According to PBEsol, a tetragonal CsK(101) slab (P4/mmm) (11.7 Å film) has a work function of 2.2 eV.